Simulation summary

the reaction MoH2Cp2(g) + 6 O3(g) → Mo(s) + 8 CO2(g) + 2 CO(g) + 6 H2(g) / ωB97M-V with measured sublimation enthalpies (remark: this method missed its lab check) / reaction enthalpy at 298 K: -48.39 eV
reaction Co(iPr-amd)2(g) + 6 HCHO(g) → Co(s) + 6 C2H2(g) + 4 HCN(g) + 6 CO(g) + 15 H2(g), iPr-amd: N,N'-diisopropylacetamidinate / ωB97M-V with measured sublimation enthalpies (remark: this method missed its lab check) / reaction enthalpy at 298 K: 22.21 eV
the reaction Ir(hfac)(CO)2(g) + 15/4 O2(g) → Ir(s) + 5/2 CF2O(g) + 9/2 CO2(g) + HF(g), hfac: hexafluoroacetylacetonate / ωB97M(2) with measured sublimation enthalpies (remark: the same calculation in ωB97M-V missed its lab check) / reaction enthalpy at 298 K: -16.52 eV
reaction Ni(Me-amd)2(g) + 4 (CH3)2NNH2(g) → Ni(s) + 2 C2H2(g) + 12 HCN(g) + 17 H2(g), Me-amd: N,N'-dimethylacetamidinate / CCSD(T) with measured sublimation enthalpies / reaction enthalpy at 298 K: 16.45 eV
WF6/Al(CH3)3 process for W, WF6(g) + 6 Al(CH3)3(g) → W(s) + 6 Al(CH3)2F(g) + 3 C2H6(g) / ωB97M-V with measured sublimation enthalpies (remark: this method missed its lab check) / reaction enthalpy at 298 K: -8.29 eV
reaction Mo((CH3)3CN)2(N(CH3)2)2(g) + Si2H6(g) → MoSi2(s) + (CH3)3CNH2(g) + CH3C(CH2)CH3(g) + 2 CH3NCH2(g) + 7/2 H2(g) + 1/2 N2(g) / ωB97M(2) with measured sublimation enthalpies and rev-vdW-DF2's formation energy of the solid (remark: the same calculation in ωB97M-V missed its lab check) / reaction enthalpy at 298 K: -0.57 eV
reaction Al(CH3CH(CH2)CH3)3(g) + 1/4 [CuCl]4(g) → Cu(s) + Al(CH3CH(CH2)CH3)2Cl(g) + CH3C(CH2)CH3(g) + 1/2 H2(g) / CCSD(T) with measured sublimation enthalpies / reaction enthalpy at 298 K: -0.37 eV
reaction Ni(tmeda)Cl2(g) + 3 SiH4(g) → NiSi2(s) + tmeda(g) + SiCl2(g) + 6 H2(g), tmeda: tetramethylethylenediamine / ωB97M(2) with measured sublimation enthalpies and rev-vdW-DF2's formation energy of the solid (remark: the same calculation in ωB97M-V missed its lab check) / reaction enthalpy at 298 K: 0.00 eV
reaction Ru(Me-amd)2(CO)2(g) + chd(g) → Ru(s) + cyclo[CH2CH2CH2CH2CHCH](g) + 2 CH3NC(CH3)NCH2(g) + 2 CO(g), Me-amd: N,N'-dimethylacetamidinate, chd: 1,3-cyclohexadiene / ωB97M-V with measured sublimation enthalpies (remark: this method missed its lab check) / reaction enthalpy at 298 K: 1.86 eV
the reaction TiCpCl3(g) + 7/2 SiH3N(CH3)2(g) → TiSi2(s) + 7/2 CH3NCH2(g) + 3/2 SiCl2(g) + 5/2 C2H2(g) + 7 H2(g) / ωB97M(2) with measured sublimation enthalpies and rev-vdW-DF2's formation energy of the solid (remark: the same calculation in ωB97M-V missed its lab check) / reaction enthalpy at 298 K: 12.01 eV
reaction Rh(C2H4)2(acac)(g) + 47/4 O2(g) → Rh(s) + 9 CO2(g) + 15/2 H2O(g), acac: acetylacetonate / ωB97M(2) with measured sublimation enthalpies (remark: the same calculation in ωB97M-V missed its lab check) / reaction enthalpy at 298 K: -51.75 eV
conversion of 5 TiF4 and 24 SiH2Cl2 gas molecules into one formula unit of solid Ti5Si3 plus 5 SiF4, 16 SiHCl3 and 16 H2 in the gas phase / ωB97M(2) with measured sublimation enthalpies and rev-vdW-DF2's formation energy of the solid (remark: the same calculation in ωB97M-V missed its lab check) / reaction enthalpy at 298 K: -8.50 eV